Compound; System; Functional; Remark; Arrhenius activation energy of molecular desorption (250 °C) [eV]; Log10 of the rate constant of molecular desorption in s⁻¹ (150 °C); Log10 of the rate constant of molecular desorption in s⁻¹ (250 °C); Log10 of the rate constant of molecular desorption in s⁻¹ (350 °C); Log10 of the rate constant of molecular desorption in s⁻¹ (450 °C)
amorphous SiO2 with 4.1 OH/nm²; SnCl4 adsorbed, surface cell area 1.45 nm²; transition-state theory on optB88-vdW//r2SCAN+rVV10; "not checked against measurements; one patch of a glass that a learned potential made; the slab has a lower form"; 0.76; 7.2; 8.9; 10.1; 10.9